RPBE on rescaled r²SCAN geometries predicts that (111) cleavage through a layer of substitutional Ga on Al sites in Al (Fm-3m) (1 Ga per 4 primitive in-plane unit cells (planar density 3.63 × 10¹⁴ cm⁻²), electrically neutral cell, fracture plane between layers initially 2.30 Å apart) (remark: the same calculation in r2SCAN missed its lab check) has a change in relaxed cleavage energy per gallium atom (energy of segregation from the crystal to the cleaved surface, negative means embrittlement) of -0.26 eV and a relative change in relaxed W_sep vs. the pure crystal of -9.7 %.